DFT results

DFT-PBEsol gives CoSi (amorphous) (melt-quenched, spin-polarised run started ferromagnetic) (remark: a learned potential made the glass) a shortest distance from Co to the nearest Co of 2.33 Å, a shortest distance from Co to the nearest Si of 2.13 Å and a shortest distance from Si to the nearest Si of 2.32 Å.